Simulation summary

With HSE06, we obtain for a neutral Nb vacancy in NbMoO4 in I-4m2 (30-atom cell, from the pure elements) (remark: doubtful: it includes the strain energy of another functional's geometry) an E_form of 3.51 eV. With SevenNet-l3i5 (machine-learned potential), we obtain for V(Cr)[0] (site 2 of 2) in MnCr₂GeSe₆ in R3 (30-atom cell, from the pure elements) an E_form of 1.15 eV. Calculations on V(Ti)[0] (site 2 of 3) in ordered Hf₀.₂₅Ti₀.₇₅O₂ in Cm (36-atom cell, from the pure elements) with HSE06 yield an E_form of 16.86 eV. Calculations on Hᵢ[0] in Cu₂Si in P6̄2m (27-atom cell, Cu-rich) with LDA (remark: doubtful: it includes the strain energy of another functional's geometry) yield an E_form of 1.08 eV.